Computed values

According to DFT-PBEsol, spinel Y2CdS4 (Fd-3m) (remark: doubtful) has a mean electronic dielectric constant ε∞ of 6.450 and an isotropically averaged refractive index n(λ → ∞) of 2.540.
According to DFT-PBEsol, ordered Ge₀.₅Si₂.₅N₄ (Pm, no. 6) has a hole effective mass (harmonic mean over directions) of 1.066 m_0.